Computed values

With RPBE + harmonic transition-state theory on rescaled rev-vdW-DF2 geometries and vibrations, we obtain for near-surface diffusion of atomic F into the Mo(111) slab (1.9 F atoms/nm², from its most stable site up to 2.15 Å deep to that 2.15 to 4.3 Å deep) (remark: not checked against measurements) a decadic logarithm of the 200 °C rate coefficient in s⁻¹ of 4.7, a decadic logarithm of the 300 °C rate coefficient in s⁻¹ of 6.0 and a decadic logarithm of the 400 °C rate coefficient in s⁻¹ of 7.0.